compound  symmetry  case  functional  result
Nb2PSe2  R-3m  -  PBE  mass density 5.53 g/cm^3; signed distance to the hull of all other phases (positive above) 92 meV/atom; cohesive energy (E_coh) 5.38 eV/atom; total DOS at the Fermi energy 0.58 per eV per atom
hexagonal Hf₆FeTe₂  No. 189  -  r²SCAN  mean atomic volume 20.4 Å^3/atom
orthorhombic CrSi₂O₅  No. 74  -  r2SCAN+U  mass density 1.91 g/cm^3; signed distance to the hull of all other phases (positive above) 69 meV/atom
tetragonal KMnZnSb₂  No. 119  -  r²SCAN  mean atomic volume 28.0 Å^3/atom
orthorhombic RbFe₂Se₃  No. 63  -  r²SCAN  mass density 4.43 g/cm^3; signed distance to the hull of all other phases (positive above) -35 meV/atom; cohesive energy (E_coh) 3.75 eV/atom
tetragonal BaSi₂S₅  No. 122  start: r²SCAN  GW (G₀W₀@r2SCAN)  calculated E_gap 4.81 eV
tetragonal La₂CrO₄  No. 87  -  r2SCAN+U  mass density 5.55 g/cm^3; signed distance to the hull of all other phases (positive above) 155 meV/atom
monoclinic Cu₂Cr₂O₇Cl₂  No. 5  -  r²SCAN  max. atomic moment 0.57 Bohr magnetons; μ0M 0.00 T; lowest energy among non-FM spin configurations, referenced to FM -20 meV per magnetic atom
orthorhombic Ba₂IrC₂  No. 62  -  PBE  mean atomic volume 23.2 Å^3/atom
monoclinic Na₃BiZn₂O₆  No. 12  -  r²SCAN  shear modulus G 57.4 GPa; Young's modulus of elasticity 146 GPa
rhombohedral LaCeOs₄  No. 166  -  r²SCAN  mean atomic volume 18.7 Å^3/atom
orthorhombic Cu₃BrCl₂  No. 44  spin-unpolarized  r2SCAN+rVV10  mass density 4.75 g/cm^3; cohesive energy (E_coh) 3.24 eV/atom